BiF6HgNa in P3, No. 143 was studied in PBEsol, where its cell parameter a equals 6.071 Å, its c equals 3.676 Å, its crystal density equals 7.735 g/cm^3 and its ⟨d_NN⟩ equals 2.333 Å. Within PBEsol, BeZnSe2 in Pmn21 is found to have a mean atomic volume of 19 Å^3/atom.